RPBE at r2SCAN's lattice predicts that a complex of B replacing Ga and Cu replacing Ga (B_Ga–Cu_Ga) in zinc-blende AsGa (charge -1, Cs symmetry, local vibrational mode: the 3rd highest of 3) has a harmonic wavenumber for a supercell of 64 lattice sites with single-k-point sampling of 484 cm-1.
r2SCAN predicts that a complex of P replacing N and interstitial N (P_N–N_i) in hexagonal GaN (charge +1, C1 symmetry, local vibrational mode: the 6th highest of 6 found about its light atoms, in a phonon gap) (remark: its lab check passed, but had no case like this) has a harmonic vibrational wavenumber of 361 cm-1.
r2SCAN+rVV10 predicts that the band of the Zn-O stretch of O bonded to Hf and three Zn (mixed with the motion of the slab's own bonds; one mode per cell) at the reacting site after the step HfCl4 → HfCl3* + Cl* on bare wurtzite ZnO(10-10) (1.3 nm² cell) (remark: such values missed their lab check in r2SCAN+rVV10; the product may have lower forms; less sure, as it couples to atoms that were held) has an ω_harm of 449 cm-1.
PBEsol at r2SCAN's lattice predicts that a complex of C replacing O and Ga replacing Zr (C_O–Ga_Zr) in monoclinic O2Zr (charge +2, at a 3-fold site of O, C1 symmetry, local vibrational mode: the 2nd highest of 2, mainly a stretch of O-C) (remark: its lab check passed, but had no case like this) has a harmonic vibrational wavenumber of 1192 cm-1.
r2SCAN+rVV10 predicts that the band of the wag of SiH2 bonded to C and Si (mixed with the rock of CH3 bonded to Si; Si-C stretch of CH3 bonded to Si; one mode per cell) at the reacting site after the step SiH3CH3(g) → SiH2CH3* + H* (at the two atoms of one dimer (bare Si and bare Si)) on Si(001)-2×1 surface without adsorbates (2.4 nm² surface cell) (remark: the product may have lower forms) has an ω_harm of 668 cm-1 and a harmonic wavenumber ν̃ of the deuterated analogue (D instead of H) of 496 cm-1.
r2SCAN+rVV10 predicts that the band of the rock of CH3 bonded to N (mixed with the antisymmetric N-C stretch of CH3 bonded to N; the 3rd highest in wavenumber of 3 such; 6 modes per cell) at the reacting site after the step Si-H* + Hf(NMe2)4 → Si-Hf(NMe2)3* + HNMe2 on hydrogen-terminated Si-face 4H-SiC(0001) surface (one H on each surface Si) (1.0 nm² surface cell) (remark: the product may have lower forms) has a harmonic vibrational frequency (intensity-weighted average) of 1073 cm-1 and a harmonic wavenumber ν̃ of the deuterated analogue (D instead of H) of 828 cm-1.
r2SCAN+rVV10 gives a gain peak (mostly the C-H stretch of CH3 bonded to N) in the infrared difference spectrum (after less before, reacting groups only, field normal to the surface, 20 cm-1 line width) of the step Ti(NMe2)4 → Ti(NMe2)3* + NMe2* on bare ruthenium (0001) substrate (1.0 nm² surface cell) (remark: such values missed their lab check in r2SCAN+rVV10; the product may have lower forms) an ω_harm of 3113 cm-1.
RPBE at r2SCAN's lattice gives a complex of a vacancy on the O sublattice and interstitial H (V_O–H_i) in alpha-quartz GeO2 (charge +1, C1 symmetry, local vibrational mode: the 2nd highest of 4, a bend or wag of H across its bond to O) a harmonic vibrational wavenumber of 1230 cm-1.
r2SCAN predicts that a complex of B replacing Al and Zr replacing Al (B_Al–Zr_Al) in wurtzite AlN (charge +1, C1 symmetry, further mode above the host's phonon bands: the only one calculated, largest on an N with 4 Al as neighbours) (remark: the structure may be metastable in r2SCAN; the defect has a further local mode, which wasn't calculated) has a harmonic vibrational wavenumber of 944 cm-1.
r2SCAN+rVV10 gives a gain peak (mostly the symmetric C-H stretch of CH3 bonded to C) in the infrared difference spectrum (after less before, reacting groups only, field normal to the surface, 20 cm-1 line width) of the step O-H* + SiMe3(NEt2) → O-SiMe2(NEt2)* + CH4 on amorphous SiO2 with a surface OH density of 4.1 nm⁻² (1.5 nm² surface cell) (remark: such values missed their lab check in r2SCAN+rVV10; one small patch, and a learned potential made the glass; the product may have lower forms) an ω_harm of 3025 cm-1.
PBEsol at r2SCAN's lattice gives O on P's site next to O on P's site in zinc-blende InP [F-43m] (charge 0, C2v symmetry, local vibrational mode: the highest of 5, shared by the defect's O and O) a harmonic wavenumber for a supercell of 64 lattice sites with single-k-point sampling of 381 cm-1.
r2SCAN gives a complex of Si replacing As and interstitial H (Si_As–H_i) in cubic AsB [F-43m, No. 216] (charge 0, Cs symmetry, local vibrational mode: the 7th highest of 9, in a phonon gap) (remark: its lab check passed, but had no case like this) a harmonic vibrational wavenumber of 425 cm-1, a wavenumber ν̃ in the harmonic approximation for ²H on the defect's H site of 399 cm-1, a harmonic frequency with the defect's ²⁸Si replaced by ³⁰Si of 425 cm-1 and an ω_harm (¹¹B → ¹⁰B at one B site 1.22 Å from the defect H) of 437 cm-1.
RPBE at r2SCAN's lattice predicts that a complex of N replacing P and a vacancy on the P sublattice (N_P–V_P) in 3C-GaP (charge +3, Cs symmetry, local vibrational mode: the 2nd highest of 3) has a harmonic wavenumber for a supercell of 64 lattice sites with single-k-point sampling of 480 cm-1.
r2SCAN+rVV10 predicts that a gain peak (mostly the O-H stretch of hydrogen-bonded OH bonded to two Hf; the higher in wavenumber of 2 such) in the infrared difference spectrum (after less before, reacting groups only, field normal to the surface, 20 cm-1 line width) of the step O-H* + MoO2Cl2 → O-MoO2Cl* + HCl on hydroxylated (001) surface of monoclinic HfO2 with 7.6 bridging OH groups per nm² (1.1 nm² surface cell) (remark: such values missed their lab check in r2SCAN+rVV10; the product may have lower forms) has an ω_harm of 3346 cm-1.
rev-vdW-DF2 gives the band of the symmetric C-H stretch of CH3 bonded to C (the higher in wavenumber of 2 such; one mode per cell) at the reacting site after the step ZnEt2 → ZnEt* + Et* on bare rhodium (111) substrate (1.0 nm² surface cell) (remark: such values missed their lab check in r2SCAN+rVV10; the product may have lower forms) an ω_harm of 2905 cm-1.
PBEsol gives the band of the bend of OH bonded to three La (the 3rd highest in wavenumber of 4 such; 3 modes per cell) at the reacting site after the step O-H* + O-HfCl3* → (O)2HfCl2* + HCl (earlier: HfCl4 binds at O-H and loses Cl as HCl) on hydroxylated hexagonal La2O3(0001), with 10.0 OH per nm² (1.2 nm² cell) (remark: such values missed their lab check in r2SCAN+rVV10; one of several forms of this termination; the product may have lower forms; less sure, as it couples to atoms that were held) a harmonic vibrational frequency (intensity-weighted average) of 517 cm-1.